Simulation summary

[SevenNet-l3i5 (machine-learned potential)] VFeCoSn (space group F-43m): C11 = 200.0 GPa, C12 = 160.9 GPa, C44 = -1.70 GPa
[SevenNet-0 (machine-learned potential)] KCsAl2Si2 (space group P4mm) (remark: doubtful: it relaxed to a cell whose proportions differ from the given one's by over 8%): C11 = 35.41 GPa, C12 = 3.32 GPa, C13 = 1.29 GPa, C33 = 1.81 GPa, C44 = -0.06 GPa